formula & space group & system & method & result \\
\hline
K2ScPuO4 & P2/m & - & r2SCAN & net moment 0.00 μB/atom \\
RbEu$_2$F$_8$ & C2/m, No. 12 & - & r2SCAN & states at the Fermi level 0.84 per eV per atom \\
C8H5F3O2 & P21/c & - & r2SCAN+rVV10 & electron mass (at 4° from a) 4.2 m_e; electron mass (along b) 33 m_e; electron mass (at 4° from the normal to the ab plane) 33 m_e \\
V$_3$W$_2$Ru & P4/mmm, No. 123 & Mössbauer hyperfine parameters of 99Ru & r2SCAN & isomer shift against Ru metal (Ru) 0.07 mm/s; quadrupole coupling (Ru) -0.40 mm/s; field gradient Vzz (Ru) -5.16 ×10²¹ V/m²; field gradient's asymmetry (Ru) 0.00 \\
BiAl2Te4 & I4/m & - & r2SCAN+rVV10 & nearest neighbours (Al–Te) 2.64 Å; nearest neighbours (Bi–Te) 3.17 Å \\
C3H2O4 & P41212 & - & r2SCAN+rVV10 & nearest neighbours (C–H) 1.09 Å; nearest neighbours (C–O) 1.20 Å \\
C8H16N2O6Zn & P21/c & - & r2SCAN+rVV10 & elastic constant (C11) 62.2 GPa; elastic constant (C12) 15.3 GPa; elastic constant (C13) 14.6 GPa; elastic constant (C22) 38.9 GPa; elastic constant (C23) 16.7 GPa; elastic constant (C33) 29.1 GPa \\
Rb3Nb5O14 & P31m & - & r2SCAN & energy of formation -2.78 eV/atom \\
Pt$_9$GaSn$_2$ & P4/mmm, No. 123 & - & r2SCAN & volume 15.8 Å³/atom \\
Zr2Cu3Zn & P63/mmc & - & r2SCAN & mean Bader charge (Zr) 1.20 e; mean Bader charge (Cu) -0.63 e; mean Bader charge (Zn) -0.50 e \\
NiAl$_2$TeO$_6$ & C2/c, No. 15 & - & r2SCAN+U shifted to the HSE06 gap & refractive index at 589 nm (along b) 1.97; refractive index at 589 nm (perpendicular to the bc plane) 2.01; refractive index at 589 nm (along c) 2.07 \\
Sr$_6$PN$_2$Cl$_3$ & C2/m, No. 12 & - & r2SCAN+rVV10 & nearest neighbours (Sr–N) 2.64 Å; nearest neighbours (Sr–P) 2.91 Å; nearest neighbours (Sr–Cl) 3.00 Å \\
Cu5IrCl12 & C2/m & - & r2SCAN+U+rVV10 & volume 20.7 Å³/atom \\
HgPoCl & C2/m, No. 12 & - & r2SCAN + SOC & valence spin splitting 0.00 meV; valence spin splitting coefficient α 0.00 eV Å; conduction spin splitting 0.00 meV; conduction spin splitting coefficient α 0.00 eV Å \\
Mn$_2$Rh$_3$Ge & Cmmm, No. 65 & - & r2SCAN & magnetisation 1.31 T; spin polarisation at Fermi level 23 % \\
Y10Ge3As3 & P-62m & - & r2SCAN & quadrupole coupling size (As) 40.5 MHz; highest NQR line (As) 20.5 MHz \\
HgGeTeO$_6$ & P312, No. 149 & - & r2SCAN & hole mass (in the ab plane) 1.5 m_e; hole mass (along c) 0.91 m_e \\
ZrTi$_2$Pd & P4/mmm, No. 123 & - & r2SCAN & unscreened plasma energy of free electrons 3.86 eV; least unscreened plasma energy over polarisations 3.08 eV; lowest plasmon 9.68 eV; plasmonic quality −ε1/ε2 at 633 nm 0.36; sunlight absorbed by an opaque piece 36 %; daylight through a 10 nm film 22 % \\
LiIrAl2 & Fm-3m & - & r2SCAN & bulk modulus 148 GPa \\
Ca$_2$Pd$_7$ZnP$_3$ & I$\bar{4}$m2, No. 119 & - & r2SCAN & states at the Fermi level per eV per atom of its element (Ca 3d) 0.15; states at the Fermi level per eV per atom of its element (Pd 4d) 0.28; states at the Fermi level per eV per atom of its element (Zn 3d) 0.004; states at the Fermi level per eV per atom of its element (P 3p) 0.44 \\
Mg$_2$Pd$_5$Pt$_4$ & P$\bar{1}$, No. 2 & - & r2SCAN & elastic constant (C45) -13.4 GPa; elastic constant (C46) -7.7 GPa; elastic constant (C56) 7.7 GPa \\
Rb2AgCdF6 & I4/mmm & - & r2SCAN & nearest neighbours (Ag–F) 2.10 Å; nearest neighbours (Cd–F) 2.15 Å; nearest neighbours (Rb–F) 3.06 Å \\
SrRhPtGa$_2$ & I$\bar{4}$m2, No. 119 & - & r2SCAN & states at Fermi level with spin-orbit coupling 0.38 per eV per atom \\
KBiMgI6 & P312 & - & r2SCAN+rVV10 & volume 42.4 Å³/atom \\